First-principles data

Crystal  Symmetry  System  Theory  Result
AsS3  P321  -  hybrid DFT (HSE06)  calculated band gap 2.78 eV
W8ZnSi  P4/nmm  -  DFT (r2SCAN)  volumetric mass density 16.98 g/cc; E_hull (compound itself excluded from the hull) 131 meV per atom; cohesive energy (E_coh) 6.90 eV atom⁻¹; DOS at E_F 0.62 per eV per atom
CoTa3Se6  P6322  -  DFT (r2SCAN)  modulus of rigidity (G) 55 GPa; E 134 GPa
FGdO₁₅Zr₇  P1  -  PBE0  formation energy -3.62 eV atom⁻¹
LiMnNiSn  F4̄3m  -  DFT (r2SCAN)  largest atom-resolved magnetic moment 3.91 μ_B; spontaneous magnetization 0.83 T; abs(P(E_F)) 28 %; energy advantage of parallel spin alignment over the best alternative arrangement 148 meV per magnetic atom
TiNbReHg  P4/nmm  (001) surface, slab: large  DFT (r2SCAN)  r²SCAN ΔE_ads(H) 0.57 eV
Ag2SbAsO6  Imma  -  hybrid DFT (HSE06)  calculated min. direct gap 1.60 eV
GePtZr  Pnma  (101) surface  DFT (r2SCAN)  surface energy γ 1.86 J m⁻²